DFT results

Compound; Space group; System; experiment; Method; Remark; Result
Ni3Pd; R-3m, no. 166; -; -; DFT-PBEsol; -; calculated band gap 0.0 eV
CsCl-type CsAu; Pm-3m; Cu substituting for Au, 1 in 16; -; DFT-r2SCAN; doubtful; substitution energy 1.8 eV
Al2CeGe2; P-3m1, no. 164; -; -; DFT-PBEsol; -; volume 21 Å³ per atom
(10-11) Sn4Mn6LaGe2 surface; P6/mmm, no. 191; 4.1 Å film; -; DFT (LDA); -; "density of states within about 0.2 eV of the Fermi level 0.932 states/eV per atom; spin polarisation near the Fermi level -20.56 %; largest spin moment on one atom 3.732 μB"
Sn4Ir4Ca3; I-43m, no. 217; -; -; DFT-r2SCAN; -; "lattice constant a 8.004 Å; density 8.832 g/cm³; mean distance to the nearest neighbour 2.726 Å; shortest distance between two atoms 2.516 Å"
AlIn3NP3; R3m, no. 160; -; -; DFT-r2SCAN; -; "lattice constant a 3.938 Å; lattice constant c 77.67 Å"
Li4Cl3Br; Pm-3m, no. 221; Va_Li[0] center (next to 6 Cl), 32-atom cell, from the pure elements; -; PET-OMAD-S+D3(BJ) (machine-learned potential); -; formation energy 3.5 eV
LiCl; P63/mmc, no. 194; -; LiCl (NaCl structure, Fm-3m): band gap 9.4 eV; rMGGAC; -; calculated band gap 8.2 eV
Cd4Se3Te; R3m; P substituting for Se (site 3 of 3), 1 in 12; -; DFT-HSE06; doubtful: it includes the strain energy of another functional's geometry; substitution energy 2.5 eV
RuFeCoGa; F-43m; -; -; BEEF-vdW; -; "density of states within about 0.4 eV of the Fermi level 0.755 states/eV per atom; spin polarisation near the Fermi level 10.95 %; largest spin moment on one atom 2.790 μB"
MgSnS2; Pmmm; neutral S interstitial, 24-atom cell; -; DFT-r2SCAN; -; density of states within about 0.4 eV of the Fermi level 0.012 states/eV per atom
ZnTe; F-43m; Hf substituting for Zn, 6.25% Hf; -; DFT-r2SCAN; -; "lattice constant a 6.149 Å; mean distance from the doped site to its 4 nearest neighbours 2.799 Å; change in volume per atom 1.715 %"
Ni3RuY4; P4/mmm, no. 123; Ru_Ni[0] center (site 1 of 2), 32-atom cell; -; DFT-r2SCAN; -; "mean outward shift of the defect site's first shell of neighbours 0.005 Å; largest shift of a host atom 0.040 Å"
(010) Sn3InPt2Sr2 surface; Cm, no. 8; 8.9 Å film; -; DFT-PBEsol; -; work function 3.8 eV
Al6BP7; R3m, no. 160; Va_Al[0] center (site 2 of 6), 42-atom cell; -; DFT-r2SCAN; -; "calculated widest gap near the Fermi level 0.281 eV; calculated gap between filled and empty levels 0.000 eV"
AuScBaS3; Cmcm, no. 63; Au_S[0] center (3-fold site), 36-atom cell; -; DFT-HSE06; -; "calculated widest gap near the Fermi level 1.953 eV; calculated gap between filled and empty levels 0.000 eV"